| crystal | space group | functional | remark | result |
|---|---|---|---|---|
| Be2CdHgS4 | I-4 | PET-OMat-S+D3(BJ) (machine-learned potential) | - | shear modulus (VRH average) 33.50 GPa; VRH Young's modulus 87.66 GPa; single-crystal elastic constant C11 112.9 GPa; single-crystal elastic constant C12 63.74 GPa; single-crystal elastic constant C13 62.03 GPa; single-crystal elastic constant C33 89.94 GPa |
| Y2Co4AlGa3 | Amm2 | MACE-MPA-0 (machine-learned potential) | - | shear modulus (VRH average) 37.38 GPa; VRH Young's modulus 99.62 GPa; polycrystalline Poisson's ratio ν (Hill average) 0.332; longitudinal acoustic velocity (polycrystalline average) 4.754 km/s; v_t (polycrystal) 2.382 km/s; θ_D from the mean sound velocity 313.2 K |
| HfZr2Pt3Sn3 | Amm2 | PET-OMAD-S (machine-learned potential) | - | shear modulus (VRH average) 57.53 GPa; VRH Young's modulus 153.0 GPa; polycrystalline Poisson's ratio ν (Hill average) 0.330; longitudinal acoustic velocity (polycrystalline average) 4.271 km/s; v_t (polycrystal) 2.151 km/s; θ_D from the mean sound velocity 267.6 K |
| LiNb3O8 | Cm | DFT-PBEsol | - | shear modulus (VRH average) 47.27 GPa; VRH Young's modulus 125.6 GPa; polycrystalline Poisson's ratio ν (Hill average) 0.328; longitudinal acoustic velocity (polycrystalline average) 6.536 km/s; v_t (polycrystal) 3.306 km/s; θ_D from the mean sound velocity 466.5 K |
| CdZrN2 | R-3m | DFT-PBEsol | - | shear modulus (VRH average) 64.06 GPa; VRH Young's modulus 172.6 GPa; single-crystal elastic constant C11 388.0 GPa; single-crystal elastic constant C12 119.2 GPa; single-crystal elastic constant C13 105.5 GPa |
| Rh4ZnGe2 | P4/mmm | PET-OMat-S (machine-learned potential) | - | shear modulus (VRH average) 83.79 GPa; VRH Young's modulus 218.1 GPa; single-crystal elastic constant C11 291.9 GPa; single-crystal elastic constant C12 136.2 GPa; single-crystal elastic constant C13 116.0 GPa; single-crystal elastic constant C33 330.6 GPa |
| CaNbNO2 | P4mm | DFT (r2SCAN) | - | shear modulus (VRH average) 48.91 GPa; VRH Young's modulus 126.7 GPa; single-crystal elastic constant C11 252.1 GPa; single-crystal elastic constant C12 62.98 GPa; single-crystal elastic constant C13 83.12 GPa |
| Nb3Ir5 | Amm2 | MACE-MPA-0 (machine-learned potential) | - | shear modulus (VRH average) 122.7 GPa; VRH Young's modulus 324.1 GPa; polycrystalline Poisson's ratio ν (Hill average) 0.321; longitudinal acoustic velocity (polycrystalline average) 5.307 km/s; v_t (polycrystal) 2.727 km/s; θ_D from the mean sound velocity 363.9 K |
| SrMnRuP2 | I-4m2 | PET-OMat-S (machine-learned potential) | not the ground state | shear modulus (VRH average) 34.64 GPa; VRH Young's modulus 88.88 GPa; single-crystal elastic constant C11 151.7 GPa; single-crystal elastic constant C12 50.58 GPa; single-crystal elastic constant C13 55.47 GPa; single-crystal elastic constant C33 60.61 GPa |
| Y3Sc2GaN6 | P3m1 | DFT-PBEsol | - | shear modulus (VRH average) 98.19 GPa; VRH Young's modulus 250.7 GPa; single-crystal elastic constant C11 333.6 GPa; single-crystal elastic constant C12 129.9 GPa; single-crystal elastic constant C13 96.59 GPa |
| MgInBi | F-43m | DFT (LDA) | - | shear modulus (VRH average) 13.91 GPa; VRH Young's modulus 37.69 GPa; single-crystal elastic constant C11 75.68 GPa; single-crystal elastic constant C12 27.05 GPa; single-crystal elastic constant C44 9.40 GPa; polycrystalline Poisson's ratio ν (Hill average) 0.355 |
| In2Al3Sb5 | Imm2 | PET-MAD-S 1.6 (machine-learned potential) | - | shear modulus (VRH average) 23.38 GPa; VRH Young's modulus 60.20 GPa; polycrystalline Poisson's ratio ν (Hill average) 0.287; estimated Vickers hardness (empirical correlation) 3.531 GPa; longitudinal acoustic velocity (polycrystalline average) 4.024 km/s; v_t (polycrystal) 2.198 km/s |
| V3Cu2 | I4/mmm | SevenNet-0 (machine-learned potential) | - | shear modulus (VRH average) 44.38 GPa; VRH Young's modulus 125.0 GPa; single-crystal elastic constant C11 270.2 GPa; single-crystal elastic constant C12 212.9 GPa; single-crystal elastic constant C13 197.1 GPa; single-crystal elastic constant C33 300.5 GPa |
| ScAg5 | F-43m | hybrid DFT (HSE06) | - | shear modulus (VRH average) 29.81 GPa; VRH Young's modulus 80.26 GPa; single-crystal elastic constant C11 119.3 GPa; single-crystal elastic constant C12 70.97 GPa; single-crystal elastic constant C44 34.29 GPa; polycrystalline Poisson's ratio ν (Hill average) 0.346 |
| Cd2Si2AsSb3 | C2 | DFT-PBEsol | - | shear modulus (VRH average) 25.60 GPa; VRH Young's modulus 66.40 GPa; maximum phonon frequency at Γ (simulation cell) 349.1 cm^-1; polycrystalline Poisson's ratio ν (Hill average) 0.297; longitudinal acoustic velocity (polycrystalline average) 4.081 km/s; v_t (polycrystal) 2.193 km/s |
| BaCuGe | P63/mmc | PET-MAD-S 1.6 (machine-learned potential) | - | shear modulus (VRH average) 22.03 GPa; VRH Young's modulus 57.67 GPa; single-crystal elastic constant C11 77.55 GPa; single-crystal elastic constant C12 41.41 GPa; single-crystal elastic constant C13 34.28 GPa; single-crystal elastic constant C33 77.59 GPa |